Simulation summary

Formula	Space group	System	Method	Remark	Result
diamond (carbon)	-	substitutional Sb impurity, charge 0, spin 1/2, about C3v symmetry, nucleus: Sb with 7 C at 1.87 to 2.58 Å, part of the defect and with the most spin	r2SCAN on HSE06 geometries	the cell is far too small for this state	quadrupole coupling eQVzz/h of ¹²¹Sb 30.4 MHz; net spin on the atom (in its Voronoi cell) 0.043 electrons
rutile GeO2	P42/mnm	Sb on Ge's site next to a vacancy of Ge, charge -2, spin 1/2, about C1 symmetry, nucleus: Sb with 6 O at 1.86 to 2.04 Å, part of the defect, 4.44 Å from the atom with the most spin	DFT-HSE06	the sign means little, as η is near 1	quadrupole coupling eQVzz/h of ¹²¹Sb -160 MHz; field-gradient asymmetry η 0.97